Simulation summary

Task: estimate the r2SCAN result for Zr$_3$NbGa$_2$C$_2$ (space group #156).
Answer: density 6.755 g/cm^3, avg. NN distance r$_{NN}$ 2.427 Å, unit-cell parameter a 3.280 Å, lattice parameter c 13.98 Å and avg. NN distance at the Ga site (12 neighbors) 3.107 Å

Q: What does HSE06 give for Cd$_4$Sn$_2$SeTe$_5$ (space group #156) (at the lattice parameters of Pb$_4$Sn$_2$SeTe$_5$)?
A: The calculated VBM–CBM gap is 0.42 eV.